Calculated properties

Q: What does r2SCAN give for La2Zr2O7 [C2/m] (+3% biaxial strain in the (001) plane, other dimensions held)?
A: The calculated lowest direct band-gap energy E_dir is 4.594 eV.